First-principles data

- (110) MgZr₂Ti surface in P4/mmm, tetragonal, slab thickness = 4.3 Å: DFT (PBEsol) surface energy σ 1.5 J/m^2
- (100) HfZrNb₂Sn₂ surface in I4mm, tetragonal, slab thickness = 6.0 Å: r²SCAN+SOC work function 4.2 eV
- Ca₂SnS₄ in Pbam, orthorhombic, neutral Ca vacancy, simulation box of 28 atoms: r²SCAN+D3(BJ) net spin magnetic moment per cell 1.988 Bohr magnetons, largest atomic spin magnetic moment 0.221 Bohr magnetons
- IrAsTe in P21/c: DFT-LDA (remark: doubtful: it includes the strain energy of another functional's geometry) formation energy from the elements -0.4 eV per atom
- Y₂Pt₆Si in R3̄m, rhombohedral: r²SCAN+SOC electronic DOS in a window of about ±0.2 eV centered on the Fermi energy 0.343 states/eV per atom
- Sr₂CaAg₂ in P4/mbm, tetragonal, Y at the Sr position, on 1 of 12 sublattice sites: r2SCAN meta-GGA electronic DOS in a window of about ±0.4 eV centered on the Fermi energy 0.686 states/eV per atom
- Ta2S in P4/nmm: HSE06+D3(BJ) electronic DOS in a window of about ±0.2 eV centered on the Fermi energy 0.448 states/eV per atom
- MoRuAl₄ in Cmmm, orthorhombic: DFT (PBEsol) electronic DOS in a window of about ±0.2 eV centered on the Fermi energy 0.910 states/eV per atom
- (100) ordered Mg₀.₅Cd₀.₅S surface in P4̄m2, tetragonal, slab thickness = 14.2 Å: HISS ionization potential (IP) 7.1 eV
- (112̄0) HfTiN surface in P3m1, trigonal, slab thickness = 12.4 Å: HSE06 hybrid DFT computed Eg 0.0 eV
- ordered chalcopyrite ZnSnP₂, Co at the Zn position, Co doping level: 25%: SOGGA (remark: doubtful) net spin magnetic moment per cell 0.350 Bohr magnetons, largest atomic spin magnetic moment 0.213 Bohr magnetons
- SnSi₅C₆ in R3, rhombohedral: GFN1-xTB (tight binding) stiffness matrix element C13 80.24 GPa, stiffness matrix element C33 435.6 GPa, stiffness matrix element C44 95.53 GPa, ν_VRH 0.243, empirically predicted hardness HV 17.98 GPa